GdTi4Fe5 (P4/m) | DFT-r2SCAN | bulk modulus: 91 GPa